Simulation summary

1. triclinic C₆H₈GdNO₉S (space group P1̄): r2SCAN+rVV10 ΔHf -1.11 eV atom⁻¹
2. trigonal EuAg₂Te₂ (space group P3̄m1): r2SCAN+rVV10 ΔHf -0.82 eV atom⁻¹